DFT results

crystal, symmetry, case, functional, Voronoi spin population of the atom [electrons], integrated p spin density inside the atomic PAW sphere [electrons], d-projected spin magnetization within the atom's PAW sphere [electrons]
monoclinic HfO2, P21/c, "Ti on Hf's site next to interstitial N, charge +2, spin 1/2, about C1 symmetry, nucleus: Hf with 7 O at 2.03 to 2.43 Å, 3.23 Å from the atom with the most spin", HSE06, 0.008, 0.001, 0.006